Simulation summary

Al3Fe2Ca (space group Cmcm), neutral Al vacancy (VAl) (8-fold site), supercell of 24 atoms by SOGGA -> DOS near E_F (about ±0.4 eV) 0.743 states/eV per atom, spin polarization near the Fermi level -28.35 %, total spin magnetic moment of the cell 11.11 μB, highest spin moment of any atom 1.653 μB